r2SCAN run on GaIn12Sn3 (P4/mmm, No. 123) finished: colour CIELAB (L*) = 95, colour CIELAB (a*) = 0.00, colour CIELAB (b*) = 0.00, colour CIELAB (C*) = 0.00
r2SCAN run on F6NaTc (P312, No. 149) finished: nearest neighbours (Tc–F) = 1.88 Å, nearest neighbours (Na–F) = 2.29 Å
r2SCAN shifted to the HSE06 gap + SOC run on At2Br (C2, No. 5) finished: theoretical onset above band gap = 0.06 eV, onset of direct absorption at 10 per μm = 1.44 eV, efficiency of an ideal solar cell 0.5 μm thick by direct absorption = 30.5 %
r2SCAN + SOC run on C15H10CdO6 (P2/c, No. 13) finished: valence spin splitting = 0.00 meV, valence spin splitting coefficient α = 0.00 eV Å, conduction spin splitting = 0.00 meV, conduction spin splitting coefficient α = 0.00 eV Å